Simulation summary

orthorhombic Cu₂SeSO₈ [Amm2] / SevenNet-0 (machine-learned potential) (remark: doubtful: the cell and its end members may not have kept one structure) / formation energy referenced to the Cmcm phases of CuSeO₄ and CuSO₄: 4.255 meV/atom